DFT results

Within HSE06, TaHfMo2P4 (Amm2) is found to have a density of electronic states g(E) within roughly 0.2 eV on either side of the Fermi level of 0.230 states/eV per atom.

chalcopyrite CuBSe2 (ε_biax = +1.5% in the (001) plane) was studied in r2SCAN+D3(BJ), where its E_strain equals 3.193 meV/atom and its mean biaxial stress (tension positive) equals 1.999 GPa.